| Compound | Symmetry | Theory | Result |
|---|---|---|---|
| Ba$_3$Si$_2$P$_4$ | C2/c, no. 15 | r²SCAN+rVV10 | conduction-band effective mass 0.44 m_0 |
| ZrMgSc$_2$ | P4mm, no. 99 | r²SCAN | magnetic moment per atom 0.0 Bohr magnetons per atom |
| Al$_2$LaCaSi$_2$ | P$\bar{3}$m1, no. 164 | r²SCAN | volume 23 Å³/atom |
| Pb$_2$HF$_5$ | Cmcm, no. 63 | HSE06 | calculated lowest direct bandgap 5.47 eV; calculated electronic band gap E$_g$ with SOC included 4.97 eV; calculated direct band gap with SOC 4.97 eV |
| PdRuTi$_2$ | P4/mmm, no. 123 | r²SCAN | formation energy from the elements -0.6 eV/atom |
| USnBr6 | P-1 | r²SCAN+rVV10 | volume 36 Å³/atom |
| AlSc$_2$CaO | P4/mmm, no. 123 | r²SCAN | Im ε$_{inter}$ at ħω = 0.5 eV 0.75; Im ε$_{inter}$ at ħω = 0.75 eV 1.3; Im ε$_{inter}$ at ħω = 1 eV 13; Im ε$_{inter}$ at ħω = 1.25 eV 18; Im ε$_{inter}$ at ħω = 1.5 eV 24; Im ε$_{inter}$ at ħω = 2 eV 25 |
| RbKCu2F8 | I-4 | r²SCAN | electric field gradient (EFG) V$_{zz}$ at rubidium nuclei -1.60 ×10²¹ V/m²; EFG asymmetry parameter η at the Rb site 0.00; abs(C$_Q$) for Rb 5.18 MHz; highest Rb NQR frequency 2.59 MHz; electric field gradient (EFG) V$_{zz}$ at potassium nuclei -0.42 ×10²¹ V/m²; EFG asymmetry parameter η at the K site 0.00 |
| BiSn$_5$La$_8$ | I$\bar{4}$, no. 82 | r²SCAN | nearest-neighbour La–Sn distance 3.25 Å; nearest-neighbour La–Bi distance 3.30 Å |
| Zn$_4$MgCa$_2$Ba | R$\bar{3}$m, no. 166 | r²SCAN | volume 27 Å³/atom |
| ZnIr$_2$Sc$_4$ | R$\bar{3}$m, no. 166 | r²SCAN | volume 19 Å³/atom |
| Bi$_2$Ga$_2$Au$_3$ | C2/m, no. 12 | r²SCAN | absorption cross section per unit volume of a small sphere in water from 400 to 700 nm 14 μm²/μm³; absorption cross section per unit volume of a small sphere in water from 700 to 1350 nm 3.6 μm²/μm³ |